First-principles data

Compound & Symmetry & Case & Theory & Remark & Result \\
\hline
C$_{5}$H$_{4}$N$_{2}$O$_{3}$S$_{2}$ & P$\bar{1}$ & (001) biaxial strain, ε = -1.2% & r2SCAN+D3(BJ) & - & conduction-band effective mass 2.25 m_0 \\
C$_{4}$H$_{12}$Br$_{6}$O$_{4}$Ta$_{2}$ & P$\bar{1}$ & at 1 GPa & r2SCAN+D3(BJ) & without LO-TO splitting & maximum zone-center phonon frequency (no LO-TO splitting) 3178 cm^-1 \\
MoRu & Pm$\bar{3}$m & - & HSE06 & doubtful: the cell is unstable against strain in DFT & single-crystal elastic constant C11 223.7 GPa; single-crystal elastic constant C12 309.9 GPa; single-crystal elastic constant C44 123.0 GPa \\
RbHSe & P2$_{1}$/m & - & HSE06 & - & conduction-band effective mass 0.35 m_0 \\
Li$_{2}$PtH$_{6}$ & Fm$\bar{3}$m & ε_[110] = -1%, uniaxial & LDA & - & strain energy per atom 0.222 meV/atom; uniaxial stress (tension positive) -0.757 GPa \\
C$_{6}$H$_{17}$AsN$_{2}$O$_{5}$ & P$\bar{1}$ & - & r2SCAN+D3(BJ) & doubtful: the cell isn't fully relaxed & conduction-band effective mass 0.86 m_0 \\
Zn$_{4}$SSe$_{3}$ & Pmm2 & - & evGW0@r2SCAN & - & calculated minimum direct band gap 2.928 eV \\
MnIrP & P$\bar{6}$2m & - & LDA & doubtful: it includes the strain energy of another functional's geometry & E$_{form}$ -0.4 eV per atom \\
Rb$_{2}$SrCdSb$_{2}$ & P$\bar{4}$m2 & - & MS2 & - & E$_{form}$ -0.6 eV per atom \\
MgAl$_{2}$GeO$_{6}$ & P$\bar{3}$m1 & - & rev-vdW-DF2 & - & E$_{form}$ -2.6 eV per atom \\
LiSbSe$_{2}$ & R$\bar{3}$m & at the lattice parameters of InSbSe$_{2}$ & PBEsol & - & VRH shear modulus G 11.94 GPa; VRH-averaged elastic modulus E 29.70 GPa; single-crystal elastic constant C11 57.74 GPa; single-crystal elastic constant C12 12.27 GPa; single-crystal elastic constant C13 3.35 GPa \\
ScTlSe$_{2}$O$_{8}$ & P$\bar{3}$m1 & - & DD-RSH-CAM & - & calculated minimum direct band gap 8.031 eV \\
BaMgPH & P4/nmm & - & PBEsol & - & E$_{form}$ -0.8 eV per atom \\
Li$_{3}$AgI$_{4}$ & Pc & - & HSE06 & - & energy relative to the ordered I$\bar{4}$2m structure 0.323 meV/atom \\
Ir$_{4}$Pt$_{5}$ & I4/mmm & - & PBEsol & - & density of states within about 0.2 eV of the Fermi energy 1.418 states/eV per atom \\
CHBr$_{3}$ & P6$_{3}$ & at 3 GPa & optPBE-vdW & - & conduction-band effective mass 1.00 m_0 \\